Relaxed structures from a DFT study of a Ga dangling bond (backed by three N) near the interface of SiO2 on the polar faces of Al0.25Ga0.75N

They can include metastable forms and reference structures, such as a clean host or a free molecule. Learned potentials proposed many of the starting structures, and made any amorphous part.

A reaction's end (Al20Ga59H7N75O74Si33, net moment 1 μB), relaxed in HSE06:
268
Lattice="11.4786 0 0 -0.4415 11.4701 0 0.8757 -0.6175 24.9292" pbc="T T T"
N 8.487 7.174 0.487
N 2.294 8.833 0.452
N 4.614 11.058 0.599
N 9.393 4.152 0.692
N 3.287 5.709 0.723
N 0.154 6.439 0.712
N 5.415 7.925 0.694
N 6.231 4.886 0.752
N 10.747 9.558 0.848
N 1.873 0.408 0.875
N 10.361 1.13 0.939
N 7.213 1.898 0.881
N 1.025 3.386 0.856
N 7.773 10.314 0.853
N 4.125 2.687 0.963
Ga 10.285 7.707 1.234
Ga 4.086 9.293 1.222
Ga 3.735 0.841 1.325
Ga 11.146 4.691 1.344
Ga 8.019 5.404 1.253
Ga 1.914 7.027 1.27
Ga 7.21 8.504 1.311
Al 1.044 10.059 1.284
Ga 6.783 0.078 1.361
Ga 9.001 2.388 1.414
Ga 2.779 3.966 1.429
Al 5.011 6.166 1.38
Al 9.477 10.849 1.439
Al 0.583 1.648 1.466
Ga 5.898 3.166 1.512
N 8.02 5.444 3.243
N 10.261 7.714 3.211
N 4.098 9.221 3.221
N 1.092 9.976 3.199
N 6.763 0.081 3.309
N 3.716 0.85 3.294
N 0.616 1.636 3.327
N 11.157 4.681 3.287
N 4.995 6.212 3.278
N 1.962 7.006 3.253
N 7.147 8.477 3.259
N 9.432 10.787 3.311
N 8.961 2.398 3.355
N 5.896 3.201 3.422
N 2.796 3.991 3.36
Ga 1.939 0.319 3.879
Ga 10.312 1.116 3.928
Ga 1.022 3.43 3.947
Ga 9.377 4.203 3.922
Al 6.304 4.972 3.928
Al 3.252 5.741 3.906
Ga 0.153 6.474 3.868
Ga 8.501 7.215 3.892
Al 5.411 7.98 3.869
Al 2.374 8.753 3.877
Ga 10.772 9.494 3.857
Ga 7.649 10.266 3.916
Ga 4.561 11.013 3.923
Ga 7.196 1.867 3.971
Ga 4.107 2.651 3.955
N 1.925 0.329 5.823
N 6.303 4.969 5.826
N 3.221 5.746 5.801
N 0.17 6.441 5.838
N 8.508 7.236 5.845
N 5.401 8.014 5.782
N 2.393 8.734 5.795
N 10.763 9.503 5.804
N 10.305 1.102 5.863
N 7.173 1.832 5.905
N 4.094 2.646 5.895
N 0.987 3.433 5.875
N 9.42 4.205 5.867
N 7.61 10.298 5.874
N 4.583 11.002 5.887
Al 11.167 4.681 6.436
Al 1.919 6.976 6.4
Ga 10.291 7.734 6.443
Al 4.126 9.244 6.448
Ga 1.047 10.017 6.449
Ga 9.42 10.769 6.443
Al 6.752 0.077 6.478
Ga 3.682 0.836 6.481
Ga 0.604 1.611 6.467
Ga 8.966 2.385 6.45
Ga 5.877 3.179 6.492
Ga 2.766 3.964 6.472
Ga 8.06 5.455 6.51
Ga 4.981 6.239 6.519
Ga 7.159 8.495 6.492
N 11.16 4.637 8.31
N 1.919 6.956 8.279
N 6.751 0.094 8.372
N 3.651 0.88 8.438
N 0.634 1.558 8.41
N 8.959 2.367 8.369
N 5.844 3.216 8.446
N 2.791 3.934 8.412
N 10.266 7.755 8.391
N 4.167 9.219 8.355
N 1.053 10.07 8.41
N 9.427 10.75 8.382
N 8.009 5.433 8.47
N 5.017 6.236 8.519
N 7.125 8.463 8.465
Al 4.09 2.679 8.948
Ga 0.135 6.438 8.882
Ga 2.368 8.726 8.931
Al 1.934 0.34 9.037
Ga 10.295 1.088 8.962
Ga 7.189 1.897 9.017
Ga 1.016 3.375 9.022
Ga 9.395 4.15 8.996
Ga 7.644 10.269 8.992
Ga 4.548 11.027 9.002
Al 6.283 4.944 9.136
Ga 3.208 5.717 9.107
Ga 8.514 7.223 9.073
Al 5.405 7.996 9.149
Ga 10.771 9.52 9.054
N 4.054 2.716 10.792
N 0.133 6.418 10.759
N 2.371 8.678 10.832
N 10.285 1.089 10.868
N 9.393 4.077 10.908
N 7.682 10.272 10.911
N 1.958 0.344 10.989
N 7.239 1.898 10.966
N 0.965 3.286 10.969
N 4.528 11.022 10.982
N 6.269 4.918 11.092
N 3.112 5.763 11.097
N 8.503 7.2 11.058
N 5.344 8.072 11.142
N 10.816 9.544 11.084
Ga 3.757 0.964 11.429
Ga 6.775 0.101 11.506
Al 0.537 1.516 11.538
Al 9.005 2.343 11.536
Ga 11.162 4.648 11.454
Al 1.746 7.024 11.494
Ga 9.421 10.806 11.519
Ga 5.798 3.064 11.581
Ga 10.46 7.695 11.628
Al 3.94 9.335 11.633
Ga 1.19 9.986 11.595
Ga 2.71 3.898 11.662
Ga 8.112 5.353 11.655
Ga 7.198 8.535 11.681
Ga 4.92 6.214 11.8
O 0.813 7.797 12.873
H 9.497 7.781 13.041
O 5.128 2.021 13.054
O 2.827 9.782 13.11
O 11.717 0.956 13.164
O 9.316 2.141 13.232
H 2.727 3.709 13.183
O 11.275 5.194 13.189
O 6.921 -0.148 13.269
O 8.6 5.17 13.385
O 7.617 8.896 13.446
O 5.009 6.076 13.632
H 0.652 7.337 13.703
O 9.093 11.052 13.717
Si 10.306 1.094 13.936
Si 7.529 10.398 14.029
Si 10.003 5.21 14.156
Si 5.245 2.287 14.657
O 3.304 7.707 14.684
Si 3.061 9.293 14.684
O 6.402 3.437 14.818
Si 4.172 6.366 14.974
O 4.44 10.03 15.008
O 10.028 6.595 15.065
O 3.77 2.713 15.174
O 10.199 4.041 15.237
O 3.025 5.232 15.222
O 10.644 1.485 15.466
O 5.667 1.024 15.56
O 6.979 10.483 15.555
O 1.189 3.245 15.677
Si 2.724 3.756 15.82
O 1.894 9.566 15.786
O 7.771 5.6 15.908
Si 5.439 10.933 15.883
Si 11.104 2.965 16
Si 7.15 4.082 16.101
O 5.08 6.56 16.343
Si 8.953 6.696 16.269
O 8.669 8.292 16.521
O 8.185 3.025 16.749
O 10.943 9.677 16.658
Si 1.002 9.417 17.148
O 5.979 4.272 17.205
O 3.001 3.827 17.388
Si 9.497 9.416 17.367
O 5.01 10.612 17.395
O 10.673 3.062 17.567
Si 5.628 5.775 17.685
O 9.51 6.2 17.706
O 8.628 10.758 17.661
O 1.105 7.96 17.904
Si 9.123 2.982 18.08
O 1.48 10.558 18.215
O 6.967 6.304 18.488
O 4.426 5.657 18.746
Si 3.164 4.636 18.752
Si 5.438 -0.427 18.948
O 8.936 1.612 18.89
Si 8.482 5.804 18.903
O 9.9 8.925 18.858
Si 8.519 0.066 18.998
O 1.862 5.57 18.973
O 4.532 0.91 19.131
O 8.646 4.195 19.055
O 6.952 -0.021 19.256
Si 1.416 7.094 19.27
Si 1.732 -0.354 19.739
O 3.424 3.45 19.804
O 4.503 9.748 19.81
O 2.133 1.197 19.94
O 2.642 7.845 19.999
Si 3.614 1.873 20.076
Si 10.002 9.854 20.192
O 11.242 10.873 20.163
O 8.956 6.525 20.259
O 11.616 6.913 20.272
O 8.721 10.812 20.295
Si 3.308 9.128 20.719
O 2.193 10.294 20.793
Si 10.223 7.142 21.056
O 10.094 8.733 21.33
O 4.346 1.906 21.51
O 5.784 -0.247 22.111
O 3.646 8.667 22.245
Si 5.24 1.167 22.608
O 10.101 6.469 22.556
O 5.359 4.208 23.228
O 6.147 8.638 23.179
O 11.473 4.288 23.296
O 2.76 4.702 23.348
O 1.569 7.308 23.25
O 6.43 1.947 23.388
O 10.207 1.923 23.386
O 8.779 4.106 23.392
O 7.399 6.261 23.399
O 1.543 0.871 23.518
Ga 6.016 10.375 23.542
O 8.201 -0.564 23.589
O 4.676 6.615 23.552
O 8.736 8.332 23.566
Si 2.707 8.379 23.556
O 10.331 10.35 23.645
O 4.119 0.663 23.742
Ga 7.017 3.72 23.734
Ga 1.2 5.569 23.688
Si 8.956 6.747 23.674
O 2.015 9.862 23.68
Si 10.207 3.465 23.805
Si 6.15 7.235 23.848
Ga 11.275 0.593 23.89
Si 4.208 5.079 23.852
Si 2.715 -0.058 24.047
Si 8.86 9.854 24.015
H 8.048 1.251 24.787
H 1.927 2.745 24.762
H 11.567 9.042 24.759
H 5.1 2.104 24.88
